* Mg3SnSe4 (I-42m, tetragonal), (100)-oriented surface, thickness t = 15.4 Å: DFT (r2SCAN) surface energy 0.83 J m⁻²
* Mg2SSe (I-42d), (110) surface, 6.1 Å film: hybrid DFT (HSE06) surface energy 0.57 J m⁻²
* Li2MgIn (Fm-3m, cubic), (110)-oriented surface, thickness t = 14.1 Å: rVV10 (remark: doubtful: it includes the strain energy of another functional's geometry) surface energy 0.73 J m⁻²
* BaMgH4 (Cmcm, orthorhombic), (110)-oriented surface, thickness t = 3.9 Å: DFT-PBEsol surface energy 0.55 J m⁻²